[PBEsol] Al2O3: α-Al2O3 with 1 Hf and 1 Mg added, and 3 Al removed, in charge state −1, structure 12ade1: energy difference ΔE with respect to the starting configuration = 0.99 eV
[PBEsol] HfO2: monoclinic HfO2 with 1 F and 2 H added, and 1 O removed, in charge state +1, structure 3a0e9e: energy difference ΔE with respect to the starting configuration = 0.05 eV
[PBEsol] Ge: germanium with 1 B, 1 Sn and 2 H added, and 3 Ge removed, in charge state −1, structure 2cacdc: energy difference ΔE with respect to the starting configuration = -1.33 eV
[r²SCAN] ZrO2: monoclinic ZrO2 with 3 O removed, in charge state +1, structure f1cb01: energy difference ΔE with respect to the starting configuration = 0.17 eV
[PBEsol] In₂O₃ defect with Δn_Ga = +1, Δn_O = +1, Δn_H = +1 and Δn_In = −1 (q = +1, config. 86755d): energy difference ΔE with respect to the starting configuration = -0.07 eV
[PBEsol] AlN: AlN with 3 H added, in charge state +1, structure 9217a6: energy difference ΔE with respect to the starting configuration = -0.30 eV
[r²SCAN] Si: the Si(001) surface with 1 Ge, 1 P and 3 H added, structure 993d68: energy difference ΔE with respect to the starting configuration = -0.37 eV
[r²SCAN] MgO: MgO with 1 B and 2 H added, and 1 Mg removed, in charge state +1, structure 3ee235: energy difference ΔE with respect to the starting configuration = -1.83 eV
[PBEsol] SiC: 4H-SiC with 1 O added, and 2 C and 1 Si removed, in charge state +2, structure ad2e36: energy difference ΔE with respect to the starting configuration = -2.94 eV
[PBEsol] GaN: GaN with 1 Al and 2 H added, and 1 Ga removed, in charge state +2, structure d421bd: energy difference ΔE with respect to the starting configuration = -0.12 eV
[PBEsol] TiN: the TiN(001) surface with 1 O and 2 H added, and 1 Ti removed, structure 0036f4: energy difference ΔE with respect to the starting configuration = -1.03 eV
[PBEsol] MoSe₂ monolayer with 2 Se removed and 3 H added (configuration 228624): energy difference ΔE with respect to the starting configuration = -2.90 eV
[PBEsol] BN: monolayer hexagonal BN with 2 N removed, structure 1198d6: energy difference ΔE with respect to the starting configuration = -3.37 eV
[PBEsol] SiO2: α-quartz with 2 C, 1 N and 1 H added, and 2 Si removed, structure f66bf9: energy difference ΔE with respect to the starting configuration = -0.19 eV
[PBEsol] InP: InP with 2 C and 2 O added, and 1 In and 1 P removed, in charge state −2, structure ef2d87: energy difference ΔE with respect to the starting configuration = -3.30 eV
[PBEsol] MoS2: monolayer MoS2 with 2 Mo and 1 Pd added, structure ae7bed: energy difference ΔE with respect to the starting configuration = -2.63 eV
[PBEsol] Ru: the Ru(0001) surface with 1 Cu, 1 O and 1 H added, structure 2a8e36: energy difference ΔE with respect to the starting configuration = -0.86 eV